r2SCAN gives YScCr2B8 (Pmc21) an yttrium 4d density of states at the Fermi energy per eV per yttrium atom of 0.075, a scandium 3d density of states at the Fermi energy per eV per scandium atom of 0.092, a chromium 3d density of states at the Fermi energy per eV per chromium atom of 0.099 and a boron 2p density of states at the Fermi energy per eV per boron atom of 0.012.
r2SCAN predicts that HfZrRh (#129) has a hafnium 5d density of states at the Fermi energy per eV per hafnium atom of 0.55, a zirconium 4d density of states at the Fermi energy per eV per zirconium atom of 0.59 and a rhodium 4d density of states at the Fermi energy per eV per rhodium atom of 0.60.